formula & space group & case & theory & remark & result \\
\hline
tetragonal Ta$_7$Mo & P4/mmm, #123 & Hf$_{Mo}$, 1 in 4 & BEEF-vdW & doubtful: it includes the strain energy of another functional's geometry & ΔE$_{sub}$ 0.52 eV \\
YWN2 & Pnma & (001) surface, 15.6 Å film & HSE06 & doubtful & work function φ 4.26 eV \\